r2SCAN predicts that monoclinic NaTiVO4 (P2_1/m, no. 11) has a heat of formation of -2.8 eV atom⁻¹.
r2SCAN predicts that LiSi2BO6 (C2) has a heat of formation of -2.8 eV atom⁻¹.